Computed values

Formula, System, Theory, Remark, Result
bixbyite In2O3, "As_O, relaxed off-site As, interstitial–vacancy-like configuration, defect charge +3", HSE06 hybrid DFT, -, smallest eigenvalue of the on-site force-constant matrix of As 14.8 eV/Å²; intermediate principal value of the onsite force-constant tensor Φ_ii of the arsenic atom 21.0 eV/Å²; on-site spring constant k_max of arsenic in the direction of greatest stiffness 24.7 eV/Å²
B4 OZn, "As_i, defect charge of +3", r2SCAN meta-GGA, its structure depends on the supercell's size, smallest eigenvalue of the on-site force-constant matrix of As 20.3 eV/Å²; intermediate principal value of the onsite force-constant tensor Φ_ii of the arsenic atom 22.7 eV/Å²; on-site spring constant k_max of arsenic in the direction of greatest stiffness 28.6 eV/Å²
monoclinic HfO2, "As_i, defect charge of +3", HSE06 hybrid DFT, -, smallest eigenvalue of the on-site force-constant matrix of As 27.9 eV/Å²; intermediate principal value of the onsite force-constant tensor Φ_ii of the arsenic atom 35.1 eV/Å²; on-site spring constant k_max of arsenic in the direction of greatest stiffness 47.0 eV/Å²
sphalerite SeZn, "As_Zn, defect charge of +1", HSE06 hybrid DFT, "from a small supercell, whose images affect the defect strongly", onsite force constant Φ_ii of the arsenic atom along any direction 7.9 eV/Å²